How well do first-principles methods describe Y2Al (Pnma)?

### Density
| source | value | notes |
|---|---|---|
| r²SCAN | 4.24 g/cm³ | calculated |
| PBEsol | 4.41 g/cm³ | calculated |
| lab | 4.344 g/cm³ | X-ray density |